Computed values

| crystal | theory | remark | C-N bond length in the transition state (breaking bond) [Å] | absolute value of the transition-state imaginary frequency, frozen slab [cm-1] | total net Bader charge of the adsorbed species in the TS geometry [e] | ΔZPE‡ (forward) [eV] |
|---|---|---|---|---|---|---|
| the reaction Mo((CH3)3CN)* → MoN* + CH3C(CH3)CH3* on Mo/N-terminated β-Mo2N(001) | rev-vdW-DF2 | the barrier may be too low, as DFT didn't follow the whole path | 2.10 | 318 | -0.26 | -0.10 |
| CCN_ads → C2_ads + N_ads on silicon-terminated tetragonal MoSi2(112) | rev-vdW-DF2 | a much lower path may exist | 2.11 | 202 | -4.13 | -0.06 |
| CCHN(a) → CHC(a) + N(a) on NiAl(110)-Al/Ni | rev-vdW-DF2 | - | 1.97 | 435 | -2.72 | -0.10 |
| CHNH2(ads) → NH2(ads) + CH(ads) on Si-terminated t-WSi2(112) | rev-vdW-DF2 | the surface itself rearranges | 1.98 | 452 | -1.67 | -0.06 |